First-principles data

Task: estimate the r²SCAN result for trigonal LaAl₂Ge₂ (lanthanum aluminum germanide) (P3̄m1).
Answer: phonon energy below which half of the resistivity at 77 K lies 11 meV

Q: What does r²SCAN give for K2C2O4·H2O (C2/c)?
A: The vibrational free energy (50 K) is 131 meV/atom, the vibrational free energy (100 K) is 129 meV/atom, the vibrational free energy (200 K) is 118 meV/atom, the vibrational free energy (298 K) is 100 meV/atom, the vibrational free energy (600 K) is 16 meV/atom and the vibrational free energy (1000 K) is -141 meV/atom.

Task: estimate the r²SCAN+U result for Mn5CrO8 (C2/m) (at 300 K).
Answer: lattice thermal conductivity within one 100 nm grain (a) 6.9 W/(m K), lattice thermal conductivity within one 100 nm grain (b) 8.0 W/(m K) and lattice thermal conductivity within one 100 nm grain (c) 8.4 W/(m K)

Q: What does r²SCAN give for tetragonal BaNi₂P₂ (barium nickel phosphide) (I4/mmm)?
A: The plasma energy (a) is 5.7 eV and the plasma energy (c) is 3.1 eV.

Task: estimate the r²SCAN+U result for trigonal MnPdTeO₆ (P3̄1c) (at 600 K).
Answer: frequency below which heat is carried (50%) 80 cm-1 and frequency below which heat is carried (90%) 189 cm-1

Q: What does r²SCAN give for rhombohedral BiMg₂InO₆ (bismuth magnesium indium oxide) (R3) (at 600 K)?
A: The frequency below which heat is carried (50%) is 63 cm-1 and the frequency below which heat is carried (90%) is 114 cm-1.

Task: estimate the r²SCAN + SOC result for p-type conduction in monoclinic InSb₂Se (C2/m) (remark: The undoped crystal's own electrons and holes change the coefficient by 10 μV/K or more up to 10¹⁹ per cm³ at 300 K, up to 10²⁰ at 600 K and up to 10²⁰ at 900 K, and the second set's often at heavier doping and lower temperature too. Those values hang on the overlap, and on giving electrons and holes the same relaxation time. r2SCAN can close a real gap. HSE06 gives these bands a gap of 0.17 eV).
Answer: Seebeck coefficient at 600 K (doping 1e+18 per cm³) 20 μV/K, Seebeck coefficient at 600 K (doping 1e+19 per cm³) 44 μV/K, Seebeck coefficient at 600 K (doping 1e+20 per cm³) 125 μV/K and Seebeck coefficient at 600 K (doping 1e+21 per cm³) 34 μV/K

Q: What does r²SCAN give for orthorhombic Nb₇B₆C₃ (Cmmm)?
A: The mean on site force constant (Nb) is 295 N/m, the mean on site force constant (B) is 236 N/m and the mean on site force constant (C) is 242 N/m.